Simulation summary

FeNiB [No. 69] (+3% [001] uniaxial strain, lateral dimensions fixed) was studied in DFT-PBEsol, where its electronic DOS in a window of about ±0.2 eV centered on the Fermi energy equals 0.836 states/eV per atom, its spin polarization near E_F equals -4.68 %, its largest atomic spin magnetic moment equals 1.689 μ_B and its longitudinal stress in uniaxial tension (+) or compression (−) equals 12.09 GPa. Within rSCAN, γ-CuI [F-43m] is found to have a hole eff. mass (directional harmonic avg.) of 0.504 mₑ. As measured, it has a hole mass of 1.4 m_e (γ). Within rVV10, AlBAs2 [No. 164] is found to have an electronic DOS in a window of about ±0.2 eV centered on the Fermi energy of 0.376 states/eV per atom. La2Y2Ni3O10 [No. 139] was studied in PBE+U, where its formation enthalpy equals -2.61 eV per atom. Within DFT-PBE, ordered Ga0.125Al0.875N [No. 156] is found to have a hole eff. mass (directional harmonic avg.) of 0.815 mₑ. spinel cadmium indium selenide (uniaxially strained by +2.4% along [111]) was studied in DFT-PBE, where its a-axis lattice constant equals 11.62 angstrom, its theoretical density equals 5.570 g/cc, its mean distance to the closest neighbouring atom equals 2.733 angstrom, its minimum first-shell distance around In equals 2.790 angstrom, its longest In bond length in the first coordination shell equals 2.801 angstrom and its ⟨ε_⊥⟩ equals -0.604 %. In experiments on unstrained CdIn2Se4 (P-42m), the density is 5.54 g/cm³ (direct experimental density, not x-ray). CaMn2SbBi [No. 156] (+1.6% [11-20] uniaxial strain, lateral dimensions fixed) was studied in DFT (LDA), where its net magnetization equals 0.00 μB per atom. ordered InP0.25As0.75 [No. 160] was studied in DFT-PBE (remark: doubtful), where its shear modulus (VRH average) equals 24.92 GPa, its Young's modulus (Voigt–Reuss–Hill average) equals 64.24 GPa, its stiffness matrix element C11 equals 87.72 GPa, its stiffness matrix element C12 equals 36.40 GPa, its stiffness matrix element C13 equals 27.39 GPa and its stiffness matrix element C33 equals 98.58 GPa.